Q: What does PBEsol ΔSCF on r²SCAN+rVV10 geometries give for a surface Ru atom (bonded to 9 Ru, and to Cl of the adsorbate; level with the adsorbate-free surface's top heavy atom; one of 4 alike) beside intact adsorbed HfCp2Cl2 on pristine ruthenium (0001) substrate (surface coverage 0.99 nm⁻²) (remark: its lab check passed, but had no case like this; at best metastable, as a reacted form is lower)?
A: The Ru 3d5/2 core-level binding energy relative to EF (calibrated against one experimental peak) is 279.75 eV and the ruthenium 3d5/2 core-electron binding energy shift (ΔCEBE) from the same level in the substrate is -0.25 eV.

Q: What does PBEsol ΔSCF on r²SCAN+rVV10 geometries give for a surface Ru atom (bonded to 2 H, 6 Al and 4 Ru, and to B of the adsorbate; 0.2 Å above the adsorbate-free surface's top heavy atom) beside reacted B2H6 (split into B2H4 (on Ru) and 2 × H (on Ru)) on clean (110) surface of RuAl (surface coverage 1.00 nm⁻²) (remark: its lab check passed, but had no case like this; its calibration, in a metal, may not carry over; other products may be lower)?
A: The Ru 3d5/2 core-level binding energy relative to EF (calibrated against one experimental peak) is 279.40 eV.